Calculated properties

* Zn3CdGa2N2O4 (P1), uniaxial [100] strain of -0.75%: r²SCAN volume 12.4 A^3/atom
* SiSn (P-3m1), uniaxially strained by +2% along [11-20], zero transverse strain: CHGNet 0.3.0 (machine-learned potential) strain energy 2.831 meV/atom, σ_uniaxial (tensile > 0) 1.748 GPa
* CBrN (Imm2): rVV10 frequency of the lowest Γ-point optical mode (negative values denote imaginary frequencies) 115.8 cm-1
* In2Al4P5Sb (P3m1): DFT-LDA (remark: doubtful: it includes the strain energy of another functional's geometry) ΔHf -0.36 eV atom⁻¹